First-principles data

Formula; Symmetry; Case; Method; Intragrain lattice thermal conductivity along a for a grain size of 100 nm [W/(m K)]; Lattice thermal conductivity along the b axis within a single 100 nm grain [W/(m K)]; κL along c in a single 100 nm grain [W/(m K)]
CaBiO₃; R3, rhombohedral; 300 K; r2SCAN meta-GGA; 2.4; 2.4; 2.0